First-principles data

Compound  Symmetry  Case  Functional  Electron affinity χ [eV]
tetragonal Pb5Se2Te3  I4/mmm  (100) surface plane, d_slab = 8.9 Å  PBEsol  4.04